Formula, Case, Theory, Remark, Result
amorphous In-Zn oxide (In:Zn = 1:2), "In atom (neighbours O at 2.06, 2.19, 2.22, 2.24 and 2.25 Å; H at 1.84 Å; nearest metal In at 3.02 Å; 1.84 Å from the defect) at an O vacancy holding two H (charge 0; as two H on metals; the missing O was bonded to 2 In and 2 Zn; nearest metals Zn at 1.9 Å, In at 2.4 Å, Zn at 2.6 Å, In at 2.8 Å and Zn at 3.0 Å)", LAK on r2SCAN geometries, "such values missed their lab check, which had only other elements; a learned potential made the glass", QCC C_Q for In-115 162 MHz; electric field gradient asymmetry parameter 0.36
a-InGaO (In:Ga = 1:2), "In atom (bonded to 6 O at 2.02 to 2.51 Å), pristine, quenched model 5", HSE06 on r2SCAN geometries, "such values missed their lab check, which had only other elements; a learned potential made the glass", QCC C_Q for In-115 -295 MHz
amorphous In-Ga-Zn oxide (In:Ga:Zn = 10:1:1), "In atom (bonded to 6 O; 3.26 Å from the defect) at interstitial H (charge +1; as a hydroxyl; nearest metals In at 2.6 Å, In at 2.6 Å, Zn at 2.7 Å, In at 2.8 Å and In at 3.3 Å)", HSE06 on r2SCAN geometries, "such values missed their lab check, which had only other elements; a learned potential made the glass", QCC C_Q for In-115 -227 MHz
a-InGaO (In:Ga = 3:1), "In atom (bonded to 6 O at 2.05 to 2.34 Å), pristine, quenched model 6", DFT (r2SCAN), "such values missed their lab check, which had only other elements; a learned potential made the glass", QCC C_Q for In-115 -254 MHz; electric field gradient asymmetry parameter 0.18
amorphous In-Ga-Zn oxide (In:Ga:Zn = 3:2:1), "In atom (bonded to 6 O; 3.42 Å from the defect) at interstitial H (charge +1; as a hydroxyl; nearest metals Ga at 2.4 Å, In at 2.5 Å, In at 2.8 Å, In at 2.9 Å and In at 3.0 Å)", LAK on r2SCAN geometries, "such values missed their lab check, which had only other elements; a learned potential made the glass", QCC C_Q for In-115 185 MHz
amorphous indium gallium zinc oxide with an atomic ratio of In:Ga:Zn = 2:3:1, "In atom (bonded to 6 O at 2.11 to 2.43 Å), pristine, quenched model 8", HSE06 on r2SCAN geometries, "such values missed their lab check, which had only other elements; a learned potential made the glass", QCC C_Q for In-115 -198 MHz
a-InZnO (In:Zn = 5:1), "In atom (bonded to 5 O; 3.72 Å from the defect) at an O vacancy (charge +2; the missing O was bonded to 3 In; nearest metals In at 1.9 Å, In at 2.1 Å, In at 3.0 Å, In at 3.6 Å and In at 3.7 Å)", DFT (r2SCAN), "such values missed their lab check, which had only other elements; a learned potential made the glass; includes a lasting rearrangement of the glass", QCC C_Q for In-115 144 MHz; electric field gradient asymmetry parameter 0.80
a-InZnO (In:Zn = 2:1), "In atom (bonded to 6 O; 3.79 Å from the defect) at an O vacancy holding one H (charge +1; as H on metal; the missing O was bonded to 4 In; nearest metals In at 1.9 Å, In at 2.1 Å, In at 2.4 Å, In at 2.6 Å and In at 3.3 Å)", DFT (r2SCAN), "such values missed their lab check, which had only other elements; a learned potential made the glass", QCC C_Q for In-115 205 MHz; electric field gradient asymmetry parameter 0.88
amorphous indium gallium zinc oxide with an atomic ratio of In:Ga:Zn = 1:3:2, "In atom (bonded to 4 O; to 5 O without the defect; 2.30 Å from the defect) at an O vacancy (charge +2; the missing O was bonded to 2 In, 1 Ga and 1 Zn; nearest metals Zn at 2.2 Å, In at 2.3 Å, In at 2.3 Å, Ga at 2.9 Å and Ga at 3.2 Å)", LAK on r2SCAN geometries, "such values missed their lab check, which had only other elements; a learned potential made the glass; the sign means little, as η is near 1", QCC C_Q for In-115 259 MHz
amorphous indium gallium zinc oxide with an atomic ratio of In:Ga:Zn = 4:1:1, "In atom (bonded to 6 O at 2.10 to 2.37 Å), pristine, quenched model 6", HSE06 on r2SCAN geometries, "such values missed their lab check, which had only other elements; a learned potential made the glass", QCC C_Q for In-115 222 MHz
amorphous indium gallium zinc oxide with an atomic ratio of In:Ga:Zn = 5:1:6, "In atom (bonded to 5 O; 3.84 Å from the defect) at an O vacancy holding one H (charge +1; as H on metal; the missing O was bonded to 4 Zn; nearest metals Zn at 1.9 Å, Zn at 1.9 Å, Zn at 1.9 Å, Zn at 2.2 Å and Ga at 3.4 Å)", DFT (r2SCAN), "such values missed their lab check, which had only other elements; a learned potential made the glass", QCC C_Q for In-115 -214 MHz; electric field gradient asymmetry parameter 0.76
a-In2O3, "In atom (bonded to 5 O; to 7 O without the defect; 2.32 Å from the defect) at an O vacancy (charge 0; the missing O was bonded to 4 In; nearest metals In at 2.0 Å, In at 2.1 Å, In at 2.3 Å, In at 2.8 Å and In at 3.4 Å)", HSE06 on r2SCAN geometries, "such values missed their lab check, which had only other elements; a learned potential made the glass; the structure isn't a minimum in HSE06; it may ionize in a larger cell", QCC C_Q for In-115 -222 MHz
amorphous In-Ga-Zn oxide (In:Ga:Zn = 5:1:3), "In atom (bonded to 5 O at 2.05 to 2.28 Å), defect-free, quenched sample 6", HSE06 on r2SCAN geometries, "such values missed their lab check, which had only other elements; a learned potential made the glass", QCC C_Q for In-115 -373 MHz
amorphous indium gallium zinc oxide with an atomic ratio of In:Ga:Zn = 3:1:1, "In atom (neighbours O at 2.10, 2.14, 2.17, 2.19, 2.35 and 2.43 Å; nearest metal Ga at 2.87 Å; 2.62 Å from the defect) at interstitial H (charge +1; as a hydroxyl; nearest metals Zn at 2.3 Å, In at 2.6 Å, In at 2.6 Å, In at 2.6 Å and In at 3.0 Å)", LAK on r2SCAN geometries, "such values missed their lab check, which had only other elements; a learned potential made the glass; the structure isn't a minimum in HSE06; includes a lasting rearrangement of the glass", QCC C_Q for In-115 -233 MHz; electric field gradient asymmetry parameter 0.69
amorphous In-Zn oxide (In:Zn = 1:3), "In atom (bonded to 6 O; 2.76 Å from the defect) at interstitial H (charge +1; as a hydroxyl; nearest metals Zn at 2.3 Å, Zn at 2.5 Å, In at 2.8 Å, In at 2.8 Å and In at 3.0 Å)", DFT (r2SCAN), "such values missed their lab check, which had only other elements; a learned potential made the glass; includes a lasting rearrangement of the glass", QCC C_Q for In-115 30 MHz; electric field gradient asymmetry parameter 0.47
amorphous indium gallium zinc oxide with an atomic ratio of In:Ga:Zn = 2:1:1, "In atom (bonded to 7 O; 3.69 Å from the defect) at an O vacancy (charge 0; the missing O was bonded to 1 In and 2 Ga; nearest metals Ga at 1.1 Å, Ga at 1.7 Å, In at 2.6 Å, In at 3.0 Å and Zn at 3.3 Å)", LAK on r2SCAN geometries, "such values missed their lab check, which had only other elements; a learned potential made the glass", QCC C_Q for In-115 226 MHz
a-InGaO (In:Ga = 1:1), "In atom (with a share of the trapped electrons; neighbours O at 2.09, 2.14 and 2.15 Å; nearest metal Ga at 2.60 Å; 1.66 Å from the defect) at an O vacancy with one H 2.1 Å away (charge -1; as H on metal; the missing O was bonded to 3 Ga; the metals nearest to the vacant site are Ga at 1.7 Å, In at 1.7 Å, Ga at 2.7 Å, Ga at 3.3 Å and Ga at 3.4 Å)", DFT (r2SCAN), "such values missed their lab check, which had only other elements; a learned potential made the glass; metals trap two of the electrons, and in HSE06 such forms are almost never as stable as charge +1; includes a lasting rearrangement of the glass", QCC C_Q for In-115 220 MHz; electric field gradient asymmetry parameter 0.56
amorphous indium gallium zinc oxide with an atomic ratio of In:Ga:Zn = 2:1:3, "In atom (bonded to 5 O at 2.05 to 2.26 Å), pristine, quenched model 6", HSE06 on r2SCAN geometries, "such values missed their lab check, which had only other elements; a learned potential made the glass", QCC C_Q for In-115 -391 MHz
amorphous In-Ga oxide (In:Ga = 2:1), "In atom (bonded to 6 O; 3.93 Å from the defect) at an O vacancy (charge +2; the missing O was bonded to 2 In and 1 Ga; nearest metals Ga at 2.0 Å, In at 2.2 Å, In at 2.6 Å, In at 3.0 Å and Ga at 3.4 Å)", DFT (r2SCAN), "such values missed their lab check, which had only other elements; a learned potential made the glass", QCC C_Q for In-115 -142 MHz; electric field gradient asymmetry parameter 0.62
a-InZnO (In:Zn = 1:1), "In atom (bonded to 6 O; 3.03 Å from the defect) at an O vacancy with one H 3.4 Å away (charge -1; as H on metal; the missing O was bonded to 3 In and 1 Zn; the metals nearest to the vacant site are Zn at 1.6 Å, In at 1.9 Å, In at 1.9 Å, In at 2.8 Å and In at 3.4 Å)", DFT (r2SCAN), "such values missed their lab check, which had only other elements; a learned potential made the glass; it may ionize in a larger cell; metals trap two of the electrons, and in HSE06 such forms are almost never as stable as charge +1", QCC C_Q for In-115 227 MHz; electric field gradient asymmetry parameter 0.21